Q: What does PBE give for trigonal PdNi2 in P-3m1?
A: The density ρ is 9.825 g cm⁻³, the mean nearest-neighbour (NN) spacing is 2.514 Å, the a is 2.642 Å, the lattice parameter c is 6.258 Å and the average of the 12 shortest interatomic distances from the Ni site is 2.597 Å.

Task: estimate the PBEsol result for Pt3CoGe2Si2 in Pm.
Answer: density ρ 12.03 g cm⁻³, mean nearest-neighbour (NN) spacing 2.394 Å, a 5.507 Å, unit cell dimension b 3.548 Å, lattice parameter c 5.973 Å and angle between the a and c axes of the conventional cell 90.64 deg

Q: What does PBEsol give for ZrTi3N4 in Pm-3m?
A: The density ρ is 6.016 g cm⁻³, the mean nearest-neighbour (NN) spacing is 2.157 Å, the a is 4.314 Å and the average of the 6 shortest interatomic distances from the Zr site is 2.157 Å.

Task: estimate the PBE+D3(BJ) result for trigonal Re2Se3Te in P-3m1.
Answer: density ρ 10.15 g cm⁻³, mean nearest-neighbour (NN) spacing 2.554 Å, a 3.270 Å and average of the 6 shortest interatomic distances from the Re site 2.578 Å

Q: What does PBEsol give for cubic HgPd2Ti in Fm-3m?
A: The density ρ is 11.95 g cm⁻³, the mean nearest-neighbour (NN) spacing is 2.751 Å, the a is 6.353 Å and the average of the 8 shortest interatomic distances from the Hg site is 2.751 Å.

Task: estimate the PBE+D3(BJ) result for trigonal WSnS3Se in P3m1.
Answer: density ρ 6.559 g cm⁻³, mean nearest-neighbour (NN) spacing 2.525 Å, a 3.398 Å, lattice parameter c 12.09 Å and average of the 6 shortest interatomic distances from the Sn site 2.558 Å

Task: estimate the PBE result for rhombohedral TiHf2N2 in R3m.
Answer: density ρ 10.93 g cm⁻³, mean nearest-neighbour (NN) spacing 2.222 Å, a 3.165 Å, lattice parameter c 22.74 Å and average of the 3 shortest interatomic distances from the Ti site 2.170 Å

Q: What does r²SCAN+D3(BJ) give for trigonal Al8Te4Se3S in P3m1?
A: The density ρ is 3.756 g cm⁻³, the mean nearest-neighbour (NN) spacing is 2.529 Å, the a is 3.890 Å, the lattice parameter c is 33.57 Å and the average of the 4 shortest interatomic distances from the Al site is 2.549 Å.

Task: estimate the PBEsol result for tetragonal Hf2ScKO6 in P4/mmm.
Answer: density ρ 6.853 g cm⁻³, mean nearest-neighbour (NN) spacing 2.160 Å, a 4.006 Å, lattice parameter c 8.110 Å and average of the 12 shortest interatomic distances from the Sc site 2.671 Å

Q: What does PBEsol give for orthorhombic MoZrH in Amm2?
A: The density ρ is 8.030 g cm⁻³, the mean nearest-neighbour (NN) spacing is 2.006 Å, the a is 4.451 Å, the unit cell dimension b is 3.446 Å, the lattice parameter c is 5.074 Å and the average distance from the Zr site to its first coordination shell is 2.321 Å.

Task: estimate the PBEsol result for bcc indium.
Answer: density ρ 7.363 g cm⁻³, mean nearest-neighbour (NN) spacing 3.228 Å, a 3.727 Å and average of the 8 shortest interatomic distances from the In site 3.228 Å
In the lab, In (face-centred tetragonal, I4/mmm) shows a density of 7.31 g/cm³ (293 K).

Q: What does PBE give for cubic SnPtInAu in F-43m?
A: The density ρ is 12.80 g cm⁻³, the mean nearest-neighbour (NN) spacing is 2.976 Å, the a is 6.872 Å and the average of the 8 shortest interatomic distances from the In site is 2.976 Å.